DFT-r2SCAN predicts that ScZr14Ti (Amm2) has a formation energy from the elements of 0.1 eV/atom.
DFT-r2SCAN gives V2WMo5 (I4/mmm) a formation energy from the elements of -0.1 eV/atom.
DFT-r2SCAN predicts that Sc₂NiGa₃ (Cm) has a formation energy from the elements of -0.7 eV/atom.
DFT-r2SCAN predicts that PrZn11 (I41/amd) has a formation energy from the elements of -0.3 eV/atom.
r²SCAN+rVV10 predicts that RbK₃Ag₂As₂ (Pm) has a formation energy from the elements of -0.5 eV/atom.
DFT-r2SCAN gives CaY₂InN (P4/mmm) a formation energy from the elements of -1.1 eV/atom.
DFT-r2SCAN gives Cs4TlF5 (I4) a formation energy from the elements of -2.7 eV/atom.
DFT-r2SCAN predicts that Sc₃Ni₆P₅ (Pmmn) has a formation energy from the elements of -1.0 eV/atom.
r²SCAN+rVV10 gives CsCuTiSe₃ (P2₁/m) a formation energy from the elements of -1.2 eV/atom.
DFT-r2SCAN gives LiSbTe₃O₁₂ (P2) a formation energy from the elements of -1.2 eV/atom.
r²SCAN+U gives Tl₄V₃F₁₀ (I4/mmm) a formation energy from the elements of -2.5 eV/atom.
DFT-r2SCAN predicts that half-Heusler ThNiSn has a formation energy from the elements of -0.7 eV/atom.